Computed values

## TlAlMo$_{2}$O$_{8}$ in P$\bar{3}$m1
mBEEF results
ΔE$_{f}$: -2.36 eV/atom

## NbOsSb in F-43m
TPSSh results
calculated electronic band gap: 0.81 eV

## Pt$_{3}$Ni$_{2}$ in C2/m, constrained to the Rh$_{3}$Ni$_{2}$ lattice
PET-OMat-S (machine-learned potential) results
remark: without LO-TO splitting
highest Γ-point phonon frequency: 252 cm^-1

## BaLaNO in R3m
DFT (PBEsol) results
hole conductivity effective mass (directional harmonic mean): 1.069 m₀

## TaAg$_{2}$In in F$\bar{4}$3m
DFT (PBEsol) results
frequency of the lowest Γ-point optical mode (negative values denote imaginary frequencies): 103.6 cm^-1
300 K electron mean free path: 5.729 nm

## AlB2-type VB$_{2}$, +3% axial strain along [0001] at fixed cross-section
DFT-LDA results
electronic density of states near the Fermi level (within about 0.2 eV): 0.427 states/eV per atom
average Fermi velocity: 4.754 10⁵ m/s
ΔE vs. the undeformed cell: 10.71 meV atom⁻¹
stress along the uniaxial loading direction (positive for tension): 14.99 GPa

## Hg$_{6}$S$_{2}$Te$_{3}$Se in P1
PET-MAD-S 1.6 (machine-learned potential) results
isotropic aggregate V$_{S}$: 1.327 km s⁻¹
elastic Debye temperature θ$_{D}$: 141.3 K

## Ir$_{3}$Mg in Cmmm
HSE12 results
calculated electronic band gap: 0.00 eV